Simulation summary

Pd3Se4 (C2/m) / r²SCAN+rVV10 / shear modulus μ 26 GPa / elastic modulus 70 GPa
Ca2NbMoO6 (P21/c) / r²SCAN+U / shear modulus μ 87 GPa / elastic modulus 224 GPa
SiS2 (Pna21) / r²SCAN+rVV10 / shear modulus μ 25 GPa / elastic modulus 61 GPa
Ba2MgTaO6 (Fm-3m) / r²SCAN / shear modulus μ 68 GPa / elastic modulus 172 GPa
Rb2Si2O5 (P-43m) / r²SCAN / shear modulus μ 12 GPa / elastic modulus 32 GPa; vs measured: Rb2Si2O5 (amorphous): shear modulus 13.9 GPa
Na9Ho8F33 (P1) / r²SCAN / shear modulus μ 21 GPa / elastic modulus 56 GPa
SrCaSnSiO4I2 (P-1) / r²SCAN / shear modulus μ 13 GPa / elastic modulus 33 GPa
SbTeI (Pnma) / r²SCAN+D4 / shear modulus μ 8 GPa / elastic modulus 21 GPa